Calculated properties

Pd / LDA / C44: 92.51 GPa; vs observed: C44 = 71.7 GPa (single crystal, 300 K, adiabatic)